Crystal & Symmetry & System & Theory & Remark & Result \\
\hline
amorphous In-Ga oxide (In:Ga = 1:2) & - & Ga atom (bonded to 5 O at 1.86 to 2.02 Å), defect-free, quenched sample 3 & LAK on r2SCAN geometries & such values missed their lab check; a learned potential made the glass & ⁷¹Ga quadrupolar coupling constant C_Q 26.5 MHz \\
bromine-doped cubic-phase ZnS (F-43m) (Br on 3.12% of S sites, 8.0×10²⁰ Br atoms per cm³) & - & neutral dopants in a periodic supercell, undoped r2SCAN lattice parameters, without SOC & TASK on r2SCAN geometries & not checked against measurements & v$_{doped}$/v$_{undoped}$ (band velocity at the Fermi surface, supercell folding corrected) 1.01; spectral weight retained by the unfolded band at E$_{F}$ 92 %; Br contribution to the band at the Fermi level 1.2 %; band weight on replaced host atom (undoped, at FS) 1.7 % \\
a-InZnO (In:Zn = 1:3) & - & In atom (bonded to 5 O at 2.05 to 2.32 Å), sample 7, generated by quenching, no defect introduced & LAK on r2SCAN geometries & such values missed their lab check, which had only other elements; a learned potential made the glass & C_Q (e²qQ/h) of ¹¹⁵In -195 MHz \\
H abstraction from H$_{2}$O$_{2}$* by Me-amd* yielding OOH* and HMe-amd* on the (0001) surface of cobalt & - & HMe-amd: N,N'-dimethylacetamidine, Me-amd: N,N'-dimethylacetamidinate & RPBE//rev-vdW-DF2 & a reactant or product has no intact minimum & E$_{TS}$ − E$_{IS}$, with the reactants adsorbed separately as the initial state 0.44 eV \\
m-hafnium oxide & - & Ti$_\text{Hf}$-F$_\text{O}$, 3-fold Hf-coordinated O site, mean distance 2.08 Å, total magnetic moment 1 μB for q = 0 and 2 μB for q = -1 & HSE06 & such energies were too low in their lab check & vertical photoionization energy for electron emission from charge state -1 1.76 eV \\
non-polar orthorhombic (Pbcn) HfO2 with Al on 6.25% of the cation sites and Nb on 6.25% of the cation sites & - & clamped to the polar phase's (001) plane at 0% biaxial strain, in its own lowest orientation, one quasi-random Hf28Al2Nb2O64 cell & r²SCAN & not checked against measurements & theoretical energy gap (counting any defect levels) 3.79 eV \\
CoSi$_{2}$(111) with Si–Co–Si trilayer termination and 0.9 N atoms nm⁻² adsorbed on the initially clean surface & - & 1.10 nm² supercell & RPBE//r2SCAN+rVV10 & a rebuilt layer, which a real surface needn't reach; r2SCAN+rVV10's magnetism here may be an artefact & Φ 4.78 eV; work function shift with respect to the unmodified surface -0.27 eV \\
a-Ga$_{2}$O$_{3}$ & - & Ga atom (bonded to 5 O; 3.19 Å from the defect) at interstitial H (charge -1; as H on metal; nearest metals Ga at 1.6 Å, Ga at 2.5 Å, Ga at 3.0 Å, Ga at 3.2 Å and Ga at 3.3 Å) & r²SCAN & not checked against measurements; a learned potential made the glass; usually not the lowest form at this charge; includes a lasting rearrangement of the glass; without the cell's charged background, about 0.2 eV higher per unit of positive charge; with the core hole its sign may differ & Ga 1s binding energy shift without final-state effects, relative to the Ga average in the defect-free film -0.34 eV; Ga 1s binding energy shift in the initial-state approximation, relative to the same atom without the defect -0.28 eV \\
amorphous Ga-Zn oxide (Ga:Zn = 1:2) & - & O atom (bonded to 2 Ga and 1 Zn; 2.78 Å from the defect) at an O vacancy holding one H (charge +1; as H on metal; the missing O was bonded to 1 Ga and 3 Zn; nearest metals Zn at 1.8 Å, Zn at 1.9 Å, Zn at 2.8 Å, Ga at 3.0 Å and Zn at 3.2 Å) & HSE06 on r2SCAN geometries & such values missed their lab check; a learned potential made the glass; includes a lasting rearrangement of the glass & ¹⁷O NMR quadrupolar coupling parameter C_Q 5.44 MHz \\
a-GaZnO (Ga:Zn = 5:1) & - & Ga atom (bonded to 6 O; 3.63 Å from the defect) at an O vacancy with two H 2.7 and 4.2 Å away (charge +2; as one H on metal and a hydroxyl; the missing O was bonded to 3 Ga; the metals nearest to the vacant site are Ga at 2.0 Å, Ga at 2.1 Å, Ga at 2.4 Å, Ga at 2.8 Å and Ga at 3.4 Å) & LAK on r2SCAN geometries & such values missed their lab check; a learned potential made the glass & ⁷¹Ga quadrupolar coupling constant C_Q 18.8 MHz \\
protonolysis reaction SiHCl$_{3}$(g) + CH$_{3}$SH(g) → SiCl$_{3}$SCH$_{3}$(g) + H$_{2}$(g) & - & - & transition-state theory with Eckart tunneling on ωB97M-V//ωB97X-D3(BJ) & this method missed its lab check on rates & log₁₀ reaction probability per collision (100 °C, high-pressure limit) -30.3; log₁₀ reaction probability per collision (200 °C, high-pressure limit) -25.2; log₁₀ reaction probability per collision (300 °C, high-pressure limit) -21.7; log₁₀ reaction probability per collision (400 °C, high-pressure limit) -19.2 \\
a-GaZnO (Ga:Zn = 1:5) & - & O atom (neighbours Ga at 1.89 Å (which has 5 O), Zn at 1.90 Å (4 O), Zn at 1.94 Å (4 O); 3.25 Å from the defect) at an O vacancy holding two H (charge 0; as two H on metals; the missing O was bonded to 1 Ga and 3 Zn; nearest metals Zn at 1.6 Å, Ga at 2.0 Å, Zn at 2.2 Å, Zn at 2.3 Å and Ga at 3.3 Å) & HSE06 ΔSCF on r2SCAN geometries & not checked against measurements; a learned potential made the glass & O 1s core-level binding energy shift relative to the O average in the defect-free film -0.36 eV \\
atomic F on Ir(100) & - & - & optB88-vdW//rev-vdW-DF2 & the same calculation in rev-vdW-DF2 missed its lab check on binding energies & adsorption Gibbs free energy ΔG$_{ads}$(T, p) at T = 200 °C and p = 10 Pa, harmonic approximation -2.85 eV; adsorption Gibbs free energy ΔG$_{ads}$(T, p) at T = 300 °C and p = 10 Pa, harmonic approximation -2.64 eV; adsorption Gibbs free energy ΔG$_{ads}$(T, p) at T = 400 °C and p = 10 Pa, harmonic approximation -2.43 eV \\
the reaction SiH3N(CH3)2* → SiH2N(CH3)2* + H* on Ni-terminated δ-Ni2Si(100) (axes b < a < c) precovered with 13.4 Si per nm² & - & 1.05 nm² cell & RPBE//rev-vdW-DF2 & the surface itself rearranges; it binds differently on the clean surface & TS energy shift, covered minus clean surface, gas-referenced 1.72 eV \\
β-Si3N4 & P63/m & Re on Si's site, charge +1, spin 1, about Cs symmetry, nucleus: Si with 4 N at 1.71 to 1.75 Å, 3.15 Å from the atom with the most spin & PBEsol on HSE06 geometries & - & site spin magnetisation (Voronoi-cell integration) 0.010 electrons \\
MoO$_{2}$Br$_{2}$ adsorbate on Si-terminated Mo$_{3}$Si(110) bearing 11.8 O atoms nm⁻² & - & supercell area of 1.35 nm² & optB88-vdW//rev-vdW-DF2 & the same calculation in rev-vdW-DF2 missed its lab check on clean surfaces; the surface itself rearranges; the layer rearranges into a higher form than its reference, and a lower one may exist; the layer has a lower arrangement that the search missed & adsorbate binding energy (negative = attractive) -2.30 eV \\
HfZrO4 & Pc & Ga on Hf's site next to Ti on Hf's site, polar orthorhombic phase, Hf and Zr in alternate (001) planes, charge 0, spin 1/2, about C1 symmetry, nucleus: O with 1 Hf at 2.10 Å, 1 O at 2.17 Å, 1 Ti at 2.17 Å and 1 Zr at 2.22 Å, 2.17 Å from the atom with the most spin & HSE06 & a lower, rearranged state exists & ¹⁷O A$_{iso}$ -74.6 MHz; uniaxial hyperfine constant b of the oxygen-17 nucleus (A∥ = a + 2b) -75.5 MHz; ¹⁷O nuclear quadrupole coupling e²Qq/h -6.60 MHz; η$_{EFG}$ 0.08; site spin magnetisation (Voronoi-cell integration) 0.469 electrons; s contribution to the site's PAW-sphere spin magnetisation 0.012 electrons \\
orthorhombic lead zirconate & - & Ag$_\text{Zr}$ & r2SCAN with HSE06 band edges & - & no-phonon line energy for electron trapping by the defect in charge state -2 2.54 eV; relaxation energy for electron capture in charge state -2 1.15 eV; average phonon energy for electron capture in charge state -2 51 meV; classical energy barrier to non-radiative electron capture by the defect in charge state -2 0.42 eV; 300 K emission peak width (FWHM) for capture of a CBM electron by the -2 charge state 0.66 eV \\
cubic ruthenium monosilicide & Pm-3m, No. 221 & Hf$_\text{Ru}$ & r²SCAN & not checked against measurements; may not be converged with the cell's size & solution energy of Hf relative to bulk Hf and bulk Ru 2.63 eV \\
short-circuited HfN(111)/ZnO(0001)/HfN(111) capacitor with a wurtzite film and N-terminated electrodes & - & t$_{FE}$ = 8 cation layers, HfN (rock salt) strained to the FE, abrupt interfaces, single domain & r2SCAN+rVV10 & not checked against measurements; an electrode reconstructed; carriers spilled into the film in r2SCAN+rVV10, so barriers and fields reflect a pinned band edge, not the interface & polarisation along the film normal at mid-thickness as a proportion of its bulk value 103 % \\
solid Al(hfac)3 & - & molecular solid in P21/c, primitive cell of 4 formula units, assumed to pack like the corresponding chromium compound & PBE0-D4//rev-vdW-DF2 & the same calculation in rev-vdW-DF2 missed its lab check on differences between like compounds; melting and decomposition are ignored; this method overstates metal-organics' vapor pressures, on average over tenfold; a very soft mode may overstate the entropy and pressure & log10 vapour pressure (Pa) at -25 °C 1.8 \\
anatase TiO2 & I41/amd & Ge on Ti's site, net spin 1 μB at charge +1 and 0 μB at charge 0 & HSE06 & the host also self-traps holes; such energies were too low in their lab check & E$_{abs}$ for hole photoemission to the valence band from q = +1 (vertical) 2.11 eV \\
reaction Ru(chd)(CO)3* → Ru(chd)(CO)2* + CO* on Ru(10-15) precovered with 5.9 NH per nm² & - & 1.69 nm² cell, chd: 1,3-cyclohexadiene & r2SCAN+rVV10//rev-vdW-DF2 & the same calculation in rev-vdW-DF2 missed its lab check on clean surfaces' barriers; the layer rearranges into a higher form than its reference, and a lower one may exist; an adsorbed state may be short-lived; the search may have missed a lower arrangement of the layer & activation barrier relative to the adsorbed reactant 0.19 eV \\
hexagonal AlTi$_{2}$C & P6$_{3}$/mmc, No. 194 & MAX phase & r²SCAN & - & q$_{Bader}$(Al), site coordinated by 6 Ti + 6 Al -0.80 e; Bader charge of Ti on the site beside 3 C 1.42 e; Bader charge of C on the site beside 6 Ti -2.04 e \\
initially bare m-WO$_{3}$(001) at an oxygen replacement density of 0.9 nm⁻², with 2 Cl taking the place of each O & - & 1.08 nm² supercell & rev-vdW-DF2//r2SCAN+rVV10 & - & vacuum-level shift ΔE$_{vac}$ from the unmodified surface, with the slab-interior potential as reference 0.26 eV \\
4H-silicon carbide & P6$_{3}$mc, No. 186 & v$_\text{Si}$-P$_\text{Si}$, most stable geometry for each charge state & DD-r2SCAN & not checked against measurements & trap level E$_{t}$ − E$_{v}$ (-/2-) 2.54 eV; pressure coefficient of ε(-1/-2) − E$_{V}$ 7 meV/GPa; pressure coefficient of E$_{C}$ − ε(-1/-2) -4 meV/GPa \\
the reactant complex of the gas-phase protolysis Cu(acac)2 + HN(CH3)2 → Cu(N(CH3)2)(acac) + Hacac & - & doublet; Hacac: acetylacetone (enol), acac: acetylacetonate & r2SCAN-D4//ωB97X-D3(BJ) & not checked against measurements & enthalpy at 298 K with respect to the infinitely separated reactants -49.9 kJ/mol \\
interstitial Si near the interface of SiO2 on Si(001) (model 3) & - & depth of 1.0 Å in amorphous SiO$_{2}$ from interface 1, 3 O neighbor(s) in charge state +2, 1 H and 3 Si neighbor(s) in charge state 0 & HSE06 & one site in one model; one charge is only metastable; includes a wider rearrangement of the stack; the defect moves or rebonds away from this site; this method missed its lab check; includes rebonding & mass-weighted distortion ΔQ (+2/0) 24.2 amu^½ Å \\
SiH$_{3}$Cl* → SiH$_{3}$* + Cl* on Si-terminated NbSi$_{2}$(10-12) with 13.7 Si/nm² preadsorbed & - & supercell area of 1.53 nm² & RPBE//rev-vdW-DF2 & the layer has a lower arrangement that the search missed; the reactant is unbound in this method, so this means little & activation barrier relative to the adsorbed reactant 0.66 eV \\
reaction Ti(N(CH3)2)3(Cp)* → Ti(CH3NCH2)(N(CH3)2)2(Cp)* + H* on Si/Ti-terminated C54-TiSi2(131) (axes a < b < c) & - & - & r2SCAN+rVV10//rev-vdW-DF2 & this method puts whole depositions too far uphill; an adsorbate's ring lies on the surface, and has nearly left its metal; a bond is so stretched that an adsorbate may be little more than its pieces & ΔE of reaction with adsorbates at infinite separation -0.50 eV \\
cubic niobium & Im-3m, No. 229 & solute Li atoms & PBEsol on r2SCAN geometries & the same calculation in r2SCAN missed its lab check on differences between solutes & equilibrium activation enthalpy of vacancy-assisted diffusion, with its most stable site as the zero of energy 3.26 eV \\
monoclinic HfO2(001) between TiN(111) electrodes & - & O atom (bonded to 2 Hf at 2.15 to 2.17 Å and 3 Ti at 2.15 to 2.42 Å; 3.1 Å from the defect's centre; 1.4 Å outside the electrode's outer plane) at interstitial N (1.4 Å outside the electrode's outer plane) in a stack & r2SCAN ΔSCF & atoms' shifts narrowly missed their lab check; one small model of the interface; the shift's zero is unsure by a few tenths of an eV & O 1s CLS vs. the average BE 3–5.5 Å from the metal in defect-free m-HfO$_{2}$(001) 0.30 eV \\